DFT results

1. Pd4AgZn5 (P4/mmm), magnesium on the silver site, 1/4 substitution: DFT-PBEsol density of states N(E) averaged over approximately E_F ± 0.4 eV 0.275 states/eV per atom
2. Ti5InGa2 (I4/mcm), neutral gallium vacancy defect, vs. pure elements, 32 atoms/cell: r2SCAN+D3(BJ)-ATM energy of formation 2.57 eV
3. Sr2Zr3O8 (110) (C2/m), 11.2 Å slab: DFT-r2SCAN electron affinity χ 1.49 eV
4. MgCd3Zn2O6 (R3), neutral cadmium vacancy defect, vs. pure elements, 24 atoms/cell: MACE-MPA-0 (machine-learned potential) energy of formation 4.19 eV
5. HBiSe2O6 (Cc), isolated sheet, 3 monolayers: SCAN (remark: doubtful) electron affinity χ 2.37 eV
6. Ti2Co3Sn2 (R3m), copper on the cobalt site (site 3 of 3), 1/12 substitution: DFT-r2SCAN density of states N(E) averaged over approximately E_F ± 0.4 eV 0.518 states/eV per atom, spin polarisation near the Fermi level 12.31 %, total spin moment m_s of the cell 5.97 μB, highest spin moment of any atom 1.329 μB
7. Zr3Pd2Zn7 (C2/m), neutral Zr vacancy (15-fold site), 36-atom cell: DFT-HSE06 density of states N(E) averaged over approximately E_F ± 0.4 eV 0.563 states/eV per atom
8. InMnF3 (Ama2): DFT-PBEsol (remark: not the ground state; doubtful: it relaxed to a cell whose proportions differ from the given one's by over 8%) enthalpy of formation -1.91 eV/atom